r²SCAN-D4//PBE0-D3(BJ) run on gas-phase reaction SbH2(OiPr) → SbH3 + Me2CO (remark: not checked against measurements) finished: enthalpy of activation, ΔH‡, at T = 298 K for one step = 199.8 kJ/mol
ωB97M-V/SMD//B3LYP-D4 with 12 explicit outer waters plus a DLPNO-CCSD(T) correction found without them run on aqueous complexation reaction [Co(H₂O)₆]³⁺ + C₂H₄NO₂⁻ = [Co(C₂H₄NO₂)(H₂O)₄]²⁺ + 2 H₂O, ligand, in any protonation state: glycinate (remark: the same calculation in ωB97M-V/SMD missed its lab check; the method's mean absolute error on like measurements is 2.3 log units) finished: common logarithm of the equilibrium binding constant at 25 °C = 23.8
r²SCAN+rVV10 run on F/Mo(110) with 1.2 F atoms nm⁻² adsorbed on the originally clean surface, removal of one surface atom as Mo(g), cell area 0.84 nm² (remark: not checked against measurements; an upper bound) finished: energy cost of removal at the easiest site found, with any ligands abstracted from the surface = 7.10 eV
binary-encounter-Bethe (BEB) theory on Hartree-Fock orbitals with an ωB97M-V threshold run on gaseous GeF2(NH2), name: amidodifluorogermanium (remark: not checked against measurements) finished: Maxwellian EII rate coefficient at kT_e = 2 eV = 9.3e-17 m³/s, Maxwellian EII rate coefficient at kT_e = 3 eV = 7.9e-16 m³/s, Maxwellian EII rate coefficient at kT_e = 5 eV = 5.8e-15 m³/s, Maxwellian EII rate coefficient at kT_e = 10 eV = 3.6e-14 m³/s
harmonic transition-state theory on RPBE//rev-vdW-DF2 run on decomposition of surface-bound CH₃N(CH)CH₃ to surface-bound CH₃N(C)CH₃ and hydrogen adatom on Ru(0001) finished: log10 k_f(200 °C) in s⁻¹ = 13.0, log10 k_f(300 °C) in s⁻¹ = 13.1, log10 k_f(400 °C) in s⁻¹ = 13.1, log10 of the reverse rate constant in s⁻¹ at 300 °C, per site at unit coverages = 5.6
HSE06 on r²SCAN geometries run on amorphous InGaZnO4 of low density (5.24 g/cm³), Zn atom (bonded to 4 O; 3.50 Å from the defect) at interstitial H (charge +1; as a hydroxyl; nearest metals Zn at 2.5 Å, Zn at 2.6 Å, Zn at 2.6 Å, In at 2.7 Å and In at 3.2 Å) (remark: such values missed their lab check; a learned potential made the glass; includes a lasting rearrangement of the glass) finished: C_Q(⁶⁷Zn) = 20.5 MHz
B3LYP-D4/C-PCM with no outer waters run on C₆H₆O in an aqueous medium, singlet; ligand, in any protonation state: phenolate finished: highest ν_harm = 3772 cm⁻¹
r²SCAN+rVV10 run on 2×1-reconstructed Si₀.₅Ge₀.₅(100) surface, one H per dimer atom, etch step (*Ge)2(*SiH)GeH + HF(g) + H2O(g) → (*Ge)2(*SiH)GeF + H2(g) + H2O(g) (HF replacing H, with H2O as the proton's relay), cell area 1.22 nm² (remark: one random arrangement of the alloy) finished: zero-point correction to the activation barrier from the adsorbed state = -0.11 eV, difference in zero-point vibrational energy between the transition state and the separated reactants = 0.05 eV, zero-point-energy correction to the reactant co-adsorption energy before reaction = 0.17 eV, ZPVE correction to ΔE_rxn (separated products relative to separated reactants) = -0.12 eV
scalar-relativistic MP2 run on isolated neutral Rb–Lu atom pair, ΔE = E_pair − ΣE_atom, lowest electronic state identified (remark: not checked against measurements) finished: interaction potential at an internuclear distance of 2.8 Å = 1.089 eV, interaction potential at an internuclear distance of 3 Å = 0.784 eV, interaction potential at an internuclear distance of 3.25 Å = 0.397 eV
harmonic transition-state theory on r²SCAN+rVV10//rev-vdW-DF2 run on reaction between surface-bound HCl and O that leaves OH and Cl adsorbed on a PtSi(011) surface terminated by silicon (axis lengths b < a < c) (remark: the same calculation in rev-vdW-DF2 missed its lab check on barriers; no saddle, as the path falls straight to the products) finished: log10 of the reverse rate constant in s⁻¹ at 300 °C, per site at unit coverages = -8.9
r2SCAN run on Ru at the Σ3 (112)[1-10] symmetric tilt grain boundary in fcc Rh, most stable site, one solute atom per 0.71 nm² finished: d_min(Ru-Rh) at the Ru solute = 2.62 Å, Bader charge on the Ru solute atom = 0.23 e, Voronoi cell volume of the Ru solute = 13.4 Å³
ωB97M-V//ωB97X-D3(BJ) run on e + TeO₂(OH) → O + TeO(OH)+ + 2e (dissociative ionization, gas phase) (remark: not checked against measurements) finished: thermochemical reaction threshold ΔE(0 K) = 11.28 eV
rev-vdW-DF2 run on hexafluoroacetylacetone (enol) adsorbed on Ir(111), with a quarter layer of O in fcc hollows (2×2), associative (non-dissociative) adsorption at 0.98 nm⁻² (remark: a bond of the surface opens) finished: shortest C-O bond length between adsorbate and surface = 1.33 Å
r2SCAN run on HfZrO4 [Pc], F on O's site next to N on O's site, polar orthorhombic phase, Hf and Zr in alternate (001) planes, charge 0, on the O site with 2 Zr at 2.04 to 2.16 Å and 1 Hf at 2.13 Å and the O site with 2 Hf at 2.12 to 2.24 Å and 2 Zr at 2.15 to 2.26 Å finished: net Bader charge of one oxygen atom located 4.7 Å from the centre of the defect = -1.32 e, net Bader charge of one oxygen atom located 4.8 Å from the centre of the defect = -1.33 e, net Bader charge of one oxygen atom located 5.3 Å from the centre of the defect = -1.32 e, net Bader charge of one oxygen atom located 5.4 Å from the centre of the defect = -1.34 e
rev-vdW-DF2 run on CH adlayer on Si-terminated TiSi₂ (C54) (111), A = 1.36 nm² (remark: the surface itself rearranges) finished: work function at a coverage of 5.1 per nm² = 4.23 eV, mean atoms-in-molecules (Bader) net charge per adsorbate at 5.1 per square nanometre = -1.77 e, work function at a coverage of 8.8 per nm² = 3.92 eV, mean atoms-in-molecules (Bader) net charge per adsorbate at 8.8 per square nanometre = -1.82 e, work function at a coverage of 11.0 per nm² = 4.09 eV, mean atoms-in-molecules (Bader) net charge per adsorbate at 11.0 per square nanometre = -1.76 e
LAK + Landauer transport run on Σ31 (651)[-111] symmetric tilt grain boundary in fcc Cu (remark: the same calculation in r2SCAN missed its lab check) finished: resistance-area product = 0.0949 fΩ m², average electron reflection coefficient = 9.94 %, area-normalized Landauer conductance = 1.048 ×10¹⁵ S/m²
PBE0-D3(BJ) run on gas-phase reaction ZrCp2Cl2 + HF → ZrCp2FCl + HCl finished: absolute value of the TS imaginary frequency = 171 cm⁻¹, internuclear distance of the partially broken F-H bond in the activated complex = 1.112 Å, internuclear distance of the partially broken Zr-Cl bond in the activated complex = 3.094 Å, forming Cl-H bond length in the transition state = 1.565 Å, forming Zr-F bond length in the transition state = 2.173 Å
binary-encounter-Bethe (BEB) theory on Hartree-Fock orbitals with an ωB97M-V threshold run on gaseous BiI, name: bismuth monoiodide (remark: not checked against measurements) finished: Maxwellian EII rate coefficient at kT_e = 2 eV = 1.2e-15 m³/s, Maxwellian EII rate coefficient at kT_e = 3 eV = 6.8e-15 m³/s, Maxwellian EII rate coefficient at kT_e = 5 eV = 3.1e-14 m³/s, Maxwellian EII rate coefficient at kT_e = 10 eV = 1.1e-13 m³/s
rev-vdW-DF2 run on reaction HMe-amd* → Me-amd* + H* on Si-terminated CoSi2(111), HMe-amd: N,N'-dimethylacetamidine, Me-amd: N,N'-dimethylacetamidinate (remark: this method missed its lab check) finished: transition-state energy relative to the adsorbed reactant = 0.83 eV, transition-state energy relative to the gas-phase reactant = -0.70 eV
ωB97M-V//ωB97X-D3(BJ) run on gaseous RuEt, name: ethylruthenium (remark: not checked against measurements; a species has a lower, rearranged form) finished: ionisation energy (vertical) = 7.31 eV, first adiabatic ionization energy (cation relaxes to a rearranged structure) = 6.53 eV
r2SCAN run on amorphous In-Ga-Zn oxide (In:Ga:Zn = 1:3:2), Zn atom (bonded to 4 O; 3.21 Å from the defect) at an O vacancy (charge +2; the missing O was bonded to 2 In and 2 Zn; nearest metals In at 2.0 Å, In at 2.2 Å, Zn at 2.7 Å, Zn at 3.2 Å and Zn at 3.7 Å) (remark: not checked against measurements; a learned potential made the glass; without the cell's charged background, about 0.2 eV higher per unit of positive charge; with the core hole its sign may differ) finished: initial-state ΔBE(Zn 1s) vs. the Zn mean in the defect-free film = 0.38 eV, initial-state Zn 1s core-level shift (CLS) from the same atom's binding energy in the pristine structure = -0.05 eV
scalar-relativistic r²SCAN run on isolated neutral Co–Zn atom pair, lowest-lying state found, classical elastic scattering, repulsive part of the interaction, vs. relative kinetic energy (remark: not checked against measurements) finished: diffusion cross section at 100 eV = 3.45 Å², diffusion cross section at 300 eV = 2.14 Å², diffusion cross section at 1000 eV = 1.12 Å², diffusion cross section at 3000 eV = 0.582 Å²
r²SCAN-D4 on a saddle from the learned potential OrbMol-v2 run on gas-phase silylation reaction MoOF₄ + Si₂H₆ → MoO(SiH₃)F₃ + SiH₃F (remark: not checked against measurements; DFT didn't confirm this saddle) finished: singlet TS electronic energy with respect to the isolated reactants = 113.3 kJ/mol
PBE0-D3(BJ) run on gaseous YBr finished: relative energy of the triplet state (singlet = 0) = 33.6 kJ/mol
r²SCAN-D4//ωB97X-D3(BJ) run on gaseous MnH(CO)5, name: pentacarbonylhydridomanganese (remark: not checked against measurements) finished: adiabatic electron affinity E_ea = 0.72 eV, anion VDE = 2.25 eV
scalar-relativistic Hartree-Fock run on isolated neutral Tc–In atom pair, ΔE = E_pair − ΣE_atom, lowest electronic state identified (remark: not checked against measurements) finished: interaction potential at an internuclear distance of 0.8 Å = 594.7 eV, interaction potential at an internuclear distance of 0.9 Å = 364.8 eV, interaction potential at an internuclear distance of 1 Å = 234.4 eV, interaction potential at an internuclear distance of 1.1 Å = 156.1 eV, interaction potential at an internuclear distance of 1.2 Å = 105.9 eV, interaction potential at an internuclear distance of 1.3 Å = 72.36 eV
ωB97M-V//ωB97X-D3(BJ) run on breakup of the free SeCl(SH)⁻ ion into separated SeCl and SH⁻ fragments (remark: not checked against measurements) finished: ΔE of dissociation at 0 K = 1.90 eV
PBEsol ΔSCF on r²SCAN+rVV10 geometries run on β-Si₃N₄(0001) surface with 6.0 NH₂ and 6.0 NH groups per nm², C atom (in C7H9Ru; bonded to 3 H and C) of the adsorbed product of the step N-H* + Ru(EtCp)2 → N-Ru(EtCp)* + EtCpH, surface concentration Γ = 0.67 nm⁻² (remark: its lab check passed, but had no case like this; the product may have lower forms) finished: binding energy E_b of the carbon 1s level with respect to the vacuum level of the surface without adsorbates (calibrated to one measured line) = 289.00 eV
r²SCAN+rVV10 run on hydroxylated α-Al2O3(0001), with 15.3 bridging OH per nm², reaction O-H* + O-GaEt2* → (O)2GaEt* + C2H6 (later ligand exchange; following O-H* + GaEt3 → O-GaEt2* + C2H6; the grafted Ga is bonded to one O and one OH of the surface), 1.37 nm² cell finished: TS distance between the H and C atoms that become bonded = 1.49 Å, TS distance between the Ga and O atoms that become bonded = 1.88 Å, d(O–H) at the TS (bond cleaved) = 1.15 Å, d(Ga–C) at the TS (bond cleaved) = 2.20 Å, lower-bound estimate of the transition structure's imaginary frequency = 675 cm⁻¹
RPBE on rescaled rev-vdW-DF2 geometries run on Ni_Ir defect 3.5 Å beneath the Si-terminated (011) surface of IrSi, indexed with b < a < c (remark: the same calculation in rev-vdW-DF2 missed its lab check on pure metals) finished: energy change on replacing one Ir with Ni (solid Ir and ferromagnetic solid Ni reservoirs) = 0.05 eV
rev-vdW-DF2 on r²SCAN+rVV10 geometries run on amorphous Si₄₄O₆₆ cell representing SiOₓ at x = 1.5, reaction Si-Si + NH3 → Si-NH2 + H-Si of one molecule with one Si-Si bond, at a 2.29 Å bond chosen as representative, where the Si under attack is bound to 2 O and 2 Si and the departing Si to 1 O and 3 Si, the latter's back bonds at 101°, 104° and 110° to the bond (remark: the same calculation in r2SCAN+rVV10 missed its lab check on reaction energies; the glass is a bond-switching model) finished: reaction energy relative to the gas-phase molecule and the pristine glass (negative = exothermic) = 0.61 eV
scalar-relativistic CCSD(T) run on isolated neutral Mn–Zn atom pair, head-on impact, CM-frame energies, lowest electronic state obtained (remark: not checked against measurements) finished: r_min(E = 1 eV) = 2.274 Å, r_min(E = 10 eV) = 1.565 Å, r_min(E = 100 eV) = 0.978 Å, r_min(E = 300 eV) = 0.740 Å, r_min(E = 1000 eV) = 0.528 Å, r_min(E = 3000 eV) = 0.3742 Å